DFT results

Calculations on AgBaNaH4 [P3m1, trigonal] with r²SCAN yield an energy separation ΔE to the next valence band of 0.29 eV.